Task: estimate the PBEsol result for the (100) surface of InRh2Zr2 (P4/mbm, tetragonal) (11.2 Å film).
Answer: surface energy σ 1.89 J/m2

Q: What does BEEF-vdW give for Mo3TaW4 (Pmmm, orthorhombic)?
A: The DOS within ~0.4 eV of E_F is 0.462 states/eV per atom.

Task: estimate the TM result for a two-dimensional (2D) nanosheet of Br2NbO (P-1, triclinic) (1 layer).
Answer: ionisation energy 5.74 eV

Q: What does r2SCAN give for Hf3MgN5Zr (Cm, monoclinic)?
A: The formation enthalpy is -1.92 eV atom⁻¹.

Q: What does PBEsol give for Ge_Se^{0} in a sheet of Ge2SSe (32-atom cell)?
A: The vertical distance between the top and bottom atoms is 3.207 angstrom, the mean radial displacement of the defect's first coordination shell (positive outward) is -0.090 angstrom and the largest host-atom relaxation distance is 0.290 angstrom.

Q: What does PBEsol give for Bi3PS3 (P2_1/m, monoclinic)?
A: The formation enthalpy is -0.24 eV atom⁻¹.

Task: estimate the HSE06 result for Sb_Te (next to 2 Cd and 2 Zn) in Cd3SeTe4Zn2 (F222, orthorhombic) (1 in 12) (remark: doubtful: it includes the strain energy of another functional's geometry).
Answer: substitution energy 2.01 eV

Task: estimate the SG4 result for the (110) surface of GaIr4Sc5 (P4/mmm, tetragonal) (6.8 Å film) (remark: doubtful: it includes the strain energy of another functional's geometry).
Answer: surface energy σ 1.87 J/m2

Q: What does HSE12s give for a (001)-cut slab of Sc2Te4Y (about 13 Å thick (on the ordered crystal's own axes), with Se for the outermost Te)?
A: The calculated E_gap is 0.00 eV.

Task: estimate the Stillinger-Weber (force field) result for Cd2Zn2Se3Te (R3m).
Answer: incompressibility 62 GPa

Q: What does PBEsol give for the (110) surface of GeLaPt2 (Pnma, orthorhombic) (7.7 Å film)?
A: The DOS within ~0.2 eV of E_F is 0.504 states/eV per atom.

Q: What does HSE06 give for V_Si^{0} (site 1 of 3) in Ge3N8Si3 (Cc, monoclinic) (28-atom cell, from the pure elements) (remark: doubtful: it includes the strain energy of another functional's geometry)?
A: The formation energy is 12.53 eV.